DFT results

HISS run on YPd4Au3 (Pmma), Pt substituting for Au (site 2 of 3), 1 in 12 finished: near-Fermi-level density of states (DOS, window half-width ≈ 0.4 eV) = 0.235 states/eV per atom
r2SCAN meta-GGA run on YPdGa (Pnma) finished: near-Fermi-level density of states (DOS, window half-width ≈ 0.4 eV) = 0.565 states/eV per atom
r2SCAN meta-GGA run on GeSi8C3 (Pmm2), neutral Si monovacancy (site 2 of 5), cell size N_atoms = 48 finished: near-Fermi-level density of states (DOS, window half-width ≈ 0.4 eV) = 0.159 states/eV per atom
DFT (PBEsol) run on Pd3MnS4 (P4_2/m) finished: near-Fermi-level density of states (DOS, window half-width ≈ 0.4 eV) = 0.446 states/eV per atom, spin polarization near E_F = -41.31 %, maximum site-projected spin moment = 3.511 Bohr magnetons
r2SCAN+SOC run on ZrMoAl6 (P4/mmm), substitutional Hf impurity at the Zr site, on 1 of 4 sublattice sites finished: near-Fermi-level density of states (DOS, window half-width ≈ 0.4 eV) = 0.330 states/eV per atom
DFT (PBEsol) run on CrTiHfN3 (P3m1), neutral Cr monovacancy, cell size N_atoms = 24 (remark: not the ground state) finished: near-Fermi-level density of states (DOS, window half-width ≈ 0.4 eV) = 0.304 states/eV per atom, spin polarization near E_F = -24.43 %, net spin magnetization integrated over the cell = 4.383 Bohr magnetons, maximum site-projected spin moment = 1.598 Bohr magnetons
revTPSS run on Hf2NbIr9 (P-3m1) finished: near-Fermi-level density of states (DOS, window half-width ≈ 0.4 eV) = 0.575 states/eV per atom
r2SCAN meta-GGA run on Sr3PtIn3Sn2 (P31m), neutral Sn-on-In antisite, 27-atom cell finished: near-Fermi-level density of states (DOS, window half-width ≈ 0.4 eV) = 0.329 states/eV per atom
r2SCAN+SOC run on RuCu2Al3 (P4/mmm) (remark: doubtful) finished: near-Fermi-level density of states (DOS, window half-width ≈ 0.4 eV) = 0.210 states/eV per atom
DFT-LDA run on MnNiN2 (I-42d), substitutional Zn impurity at the Ni site, on 1 of 8 sublattice sites finished: near-Fermi-level density of states (DOS, window half-width ≈ 0.4 eV) = 0.691 states/eV per atom
HSEsol run on Y2Pt6P (C2/m), substitutional S impurity at the P site, 16.7% S doping finished: near-Fermi-level density of states (DOS, window half-width ≈ 0.4 eV) = 0.296 states/eV per atom
optB88-vdW run on PdCuSn4 (Fmmm), neutral Pd vacancy, 24-atom cell finished: near-Fermi-level density of states (DOS, window half-width ≈ 0.4 eV) = 0.431 states/eV per atom
r2SCAN+SOC run on Ca2RhN2 (I4/mmm) finished: near-Fermi-level density of states (DOS, window half-width ≈ 0.4 eV) = 0.650 states/eV per atom
r2SCAN meta-GGA run on Ni3Si (I4/mmm), neutral Si vacancy, 32-atom cell (remark: doubtful: the average over energy may be far from the value at the Fermi level itself, and can even change the other way) finished: near-Fermi-level density of states (DOS, window half-width ≈ 0.4 eV) = 0.949 states/eV per atom
mBEEF run on η2-AlCu (C2/m), substitutional Pd impurity at the Al site (next to 5 Al and 6 Cu), on 1 of 15 sublattice sites finished: near-Fermi-level density of states (DOS, window half-width ≈ 0.4 eV) = 0.221 states/eV per atom
HSE06 hybrid DFT run on Au3In (Pm-3m) (remark: doubtful) finished: near-Fermi-level density of states (DOS, window half-width ≈ 0.4 eV) = 0.291 states/eV per atom
DFT (PBEsol) run on PtCoO2 (R-3m), Cd substituting for Co, 1 in 7 (remark: doubtful) finished: near-Fermi-level density of states (DOS, window half-width ≈ 0.4 eV) = 0.589 states/eV per atom
r2SCAN+D3(BJ)+SOC run on Sr3Mg9Zn2 (Immm) finished: near-Fermi-level density of states (DOS, window half-width ≈ 0.4 eV) = 0.540 states/eV per atom
r2SCAN meta-GGA run on La2Zn6Ge3 (P-62m) finished: near-Fermi-level density of states (DOS, window half-width ≈ 0.4 eV) = 0.151 states/eV per atom
HISS run on SrPd3Si (P4/nmm), neutral Pd vacancy (9-fold site), 40-atom cell finished: near-Fermi-level density of states (DOS, window half-width ≈ 0.4 eV) = 0.297 states/eV per atom
vdW-DF-cx run on Ba2YPdO6 (Fm-3m), neutral Ba interstitial, cell size N_atoms = 40 finished: near-Fermi-level density of states (DOS, window half-width ≈ 0.4 eV) = 0.599 states/eV per atom
r2SCAN+D4 run on Ag15In4Sb (P4/mmm), neutral In monovacancy (site 2 of 2), cell size N_atoms = 40 finished: near-Fermi-level density of states (DOS, window half-width ≈ 0.4 eV) = 0.280 states/eV per atom
DFT (PBEsol) run on RuCo3Ge3Si (R3) finished: near-Fermi-level density of states (DOS, window half-width ≈ 0.4 eV) = 0.616 states/eV per atom, spin polarization near E_F = -21.16 %, maximum site-projected spin moment = 0.291 Bohr magnetons
HSE06 hybrid DFT run on CrFe2GaC (P4/mmm) finished: near-Fermi-level density of states (DOS, window half-width ≈ 0.4 eV) = 0.351 states/eV per atom, spin polarization near E_F = -18.83 %, maximum site-projected spin moment = 2.547 Bohr magnetons
vdW-DF-cx run on LaTiSb2 (P4/nmm) finished: near-Fermi-level density of states (DOS, window half-width ≈ 0.4 eV) = 0.762 states/eV per atom
DFT (PBEsol) run on PtAgCuAl3 (Pmm2), neutral Al-on-Cu antisite defect, cell size N_atoms = 24 finished: near-Fermi-level density of states (DOS, window half-width ≈ 0.4 eV) = 0.379 states/eV per atom
r2SCAN meta-GGA run on Hf3Ge2 (P4/mbm), substitutional Pt impurity at the Ge site, on 1 of 12 sublattice sites finished: near-Fermi-level density of states (DOS, window half-width ≈ 0.4 eV) = 0.641 states/eV per atom
vdW-DF2 run on Y4PtSe2S (P2/m), neutral Pt vacancy, 32-atom cell finished: near-Fermi-level density of states (DOS, window half-width ≈ 0.4 eV) = 0.592 states/eV per atom
r2SCAN meta-GGA run on V5S8 (C2/m), I substituting for S (site 2 of 3), 1 in 16 finished: near-Fermi-level density of states (DOS, window half-width ≈ 0.4 eV) = 0.415 states/eV per atom, spin polarization near E_F = 89.07 %, net spin magnetization integrated over the cell = 19 Bohr magnetons, maximum site-projected spin moment = 2.032 Bohr magnetons
rev-vdW-DF2 run on HfIr3B4 (P6_3/m), neutral B-on-Ir antisite defect, cell size N_atoms = 32 finished: near-Fermi-level density of states (DOS, window half-width ≈ 0.4 eV) = 0.234 states/eV per atom
r2SCAN meta-GGA run on TiNiSi4 (C2/m), neutral Ni-on-Si antisite (next to 3 Si and 4 Ti), 36-atom cell finished: near-Fermi-level density of states (DOS, window half-width ≈ 0.4 eV) = 0.365 states/eV per atom
AM05 run on In3N2As (P3m1) finished: near-Fermi-level density of states (DOS, window half-width ≈ 0.4 eV) = 0.145 states/eV per atom